crystal; space group; case; theory; result
Sn₃S₅Se; P3m1, No. 156; (0001) plane strained biaxially by +1.5%; PBE0@PBE; calculated VBM–CBM gap 2.29 eV
AlGaAsSb; P3m1, No. 156; -; DFT (LDA); cell volume per atom 24.9 A^3/atom